First-principles data

[r2SCAN with a full core hole] amorphous mixed oxide of indium, gallium and zinc in the atomic proportions 2:1:1, O atom (neighbours Zn at 1.87 Å (which has 4 O), Ga at 1.95 Å (5 O), Zn at 2.07 Å (4 O), In at 2.28 Å (5 O); 2.17 Å from the defect) at an O vacancy (charge +2; the missing O was bonded to 1 In, 1 Ga and 2 Zn; nearest metals Zn at 1.9 Å, Ga at 2.0 Å, In at 2.0 Å, Zn at 2.7 Å and Zn at 3.7 Å), smeared by 1 eV, energy axis anchored to the peak position measured for ZnO (remark: not checked against measurements; a learned potential made the glass; includes a lasting rearrangement of the glass): absolute height of the 1st of 2 peaks in the oxygen K-edge absorption spectrum = 1.21 Mb, absolute height of the 2nd of 2 peaks in the oxygen K-edge absorption spectrum = 0.44 Mb
[r2SCAN with a full core hole] amorphous indium gallium oxide with an atomic In:Ga ratio of 2:1, O atom (of a hydroxyl; neighbours Ga at 1.86 Å (which has 5 O), In at 2.16 Å (5 O); H at 1.026 Å; 1.03 Å from the defect) at interstitial H (charge +1; as a hydroxyl; nearest metals In at 2.3 Å, Ga at 2.4 Å, Ga at 2.7 Å, In at 3.0 Å and In at 3.2 Å), smeared by 1 eV, energy axis anchored to the peak position measured for ZnO (remark: not checked against measurements; a learned potential made the glass): absolute height of the 1st of 2 peaks in the oxygen K-edge absorption spectrum = 0.70 Mb, absolute height of the 2nd of 2 peaks in the oxygen K-edge absorption spectrum = 1.57 Mb
[r2SCAN with a full core hole] InGaZnO4 in a low-density amorphous state at 4.75 g/cm³, O atom (neighbours Ga at 1.81 Å (which has 4 O), Zn at 1.89 Å (4 O), Zn at 1.93 Å (4 O)), defect-free, melt-quenched sample 8, broadened by 1 eV, energy scale aligned to the experimental peak of ZnO (remark: not checked against measurements; a learned potential made the glass): absolute height of the 1st of 4 peaks in the oxygen K-edge absorption spectrum = 0.89 Mb, absolute height of the 2nd of 4 peaks in the oxygen K-edge absorption spectrum = 1.02 Mb, oxygen K-edge X-ray absorption cross section at peak 3 of 4 = 0.47 Mb, σ_peak (O K-edge, peak 4 of 4) = 0.36 Mb
[LAK with a full core hole on r2SCAN geometries] amorphous mixed oxide of indium, gallium and zinc in the atomic proportions 2:1:3, O atom (neighbours Zn at 1.90 Å (which has 4 O), Zn at 1.92 Å (4 O), Zn at 1.99 Å (4 O), In at 2.19 Å (5 O)), defect-free, melt-quenched sample 7, broadened by 1 eV, energy scale aligned to the experimental peak of ZnO (remark: not checked against measurements; a learned potential made the glass): height of the only peak in the O K-edge absorption cross-section = 1.13 Mb
[r2SCAN with half a core hole] amorphous indium zinc oxide with an atomic In:Zn ratio of 1:5, O atom (neighbours Zn at 1.93 Å (which has 4 O), Zn at 1.96 Å (4 O), Zn at 2.00 Å (4 O), In at 2.15 Å (5 O)), defect-free, melt-quenched sample 3, broadened by 1 eV, energy scale aligned to the experimental peak of ZnO (remark: not checked against measurements; a learned potential made the glass): absolute height of the 1st of 5 peaks in the oxygen K-edge absorption spectrum = 0.79 Mb, absolute height of the 2nd of 5 peaks in the oxygen K-edge absorption spectrum = 0.92 Mb, oxygen K-edge X-ray absorption cross section at peak 3 of 5 = 1.30 Mb, σ_peak (O K-edge, peak 4 of 5) = 0.68 Mb, σ_peak (O K-edge, peak 5 of 5) = 0.62 Mb
[r2SCAN with half a core hole] amorphous gallium zinc oxide with an atomic Ga:Zn ratio of 2:1, O atom (neighbours Ga at 1.86 Å (which has 4 O), Zn at 1.98 Å (4 O), Zn at 2.00 Å (5 O)), defect-free, melt-quenched sample 3, broadened by 1 eV, energy scale aligned to the experimental peak of ZnO (remark: not checked against measurements; a learned potential made the glass): absolute height of the 1st of 3 peaks in the oxygen K-edge absorption spectrum = 0.99 Mb, absolute height of the 2nd of 3 peaks in the oxygen K-edge absorption spectrum = 0.93 Mb, oxygen K-edge X-ray absorption cross section at peak 3 of 3 = 0.61 Mb